DFT (LDA) gives ordered Hf0.5Zr0.5SiO4 (I-4m2) (+3% biaxial strain in the (001) plane, other dimensions held) an energy relative to the unstrained cell of 27.79 meV/atom and a mean in-plane stress, positive in tension of 12.80 GPa.
DFT (LDA) gives ordered Ge0.2Si0.8C (I-4m2) (+2.4% uniaxial strain along [110]) an energy relative to the unstrained cell of 6.351 meV/atom and a uniaxial stress, positive in tension of 8.300 GPa.
MACE-MPA-0 (machine-learned potential) gives Hf2CoNi3Si4 (C222) (-1% uniaxial strain along [100]) an energy relative to the unstrained cell of 0.901 meV/atom and a uniaxial stress, positive in tension of -2.155 GPa.
PBE+D3(BJ) gives ordered InP0.5As0.25Sb0.25 (P-4m2) (+0.75% biaxial strain in the (001) plane) an energy relative to the unstrained cell of 0.723 meV/atom and a mean in-plane stress, positive in tension of 0.530 GPa.
DFT (r2SCAN) gives strontium boride (SrB6) (Pm-3m) (-2.4% uniaxial strain along [110]) an energy relative to the unstrained cell of 5.098 meV/atom and a uniaxial stress, positive in tension of -5.838 GPa.
DFT (PBEsol) predicts that LuAuGe (P63mc) (+1% uniaxial strain along [0001]) has an energy relative to the unstrained cell of 0.904 meV/atom and a uniaxial stress, positive in tension of 1.402 GPa.
DFT (PBEsol) gives Sc3GaN4 (R-3m) (-2.4% biaxial strain in the (0001) plane) an energy relative to the unstrained cell of 20.82 meV/atom and a mean in-plane stress, positive in tension of -13.20 GPa.
PET-OMAD-S (machine-learned potential) predicts that ordered Al0.75Ga0.25Sb (P-43m) (+2% biaxial strain in the (001) plane) has an energy relative to the unstrained cell of 5.443 meV/atom and a mean in-plane stress, positive in tension of 1.516 GPa.
DFT (PBE) gives rutile titanium(IV) oxide (+1.5% biaxial strain in the (001) plane) an energy relative to the unstrained cell of 4.671 meV/atom, a mean in-plane stress, positive in tension of 4.700 GPa and a hole mass (harmonic mean over directions) of 9.181 m_e. Experiment gives unstrained TiO2 (anatase, I41/amd) a hole mass of 0.8 m_e.
DFT (PBE) predicts that Ta2NbVO10 (Pm) (+2% uniaxial strain along [100]) has an energy relative to the unstrained cell of 2.523 meV/atom and a uniaxial stress, positive in tension of 2.984 GPa.
DFT (LDA) gives carbon (C) (Fmmm) (-1% uniaxial strain along [100]) an energy relative to the unstrained cell of 3.419 meV/atom and a uniaxial stress, positive in tension of -11.03 GPa.
Tersoff (force field) predicts that R8 germanium (+2.4% biaxial strain in the (0001) plane, other dimensions held) (remark: doubtful: it relaxed to a cell whose proportions differ from the given one's by over 8%) has an energy relative to the unstrained cell of 31.82 meV/atom and a mean in-plane stress, positive in tension of 5.874 GPa.